Computed values

With PBEsol on HSE06 geometries, we obtain for a substitutional titanium impurity at the zirconium site (Ti(Zr)) in monoclinic zirconia in No. 14 (charge -1, spin 1/2, about C1 symmetry, nucleus: Ti with 7 O at 2.03 to 2.34 Å, part of the defect and with the most spin) (remark: transition-metal guests' couplings missed their lab check; the orbital term is left out, and may be large) an axial component of the ⁴⁷Ti hyperfine tensor, (A∥ − a_iso)/2 of 14.2 MHz.